{"formula": "Cl5 Rb2 Sb1", "sg": "I4mm", "xc": "r2SCAN, of the electrons alone, at long wavelengths", "Δn": 0.138, "index of refraction": 1.709}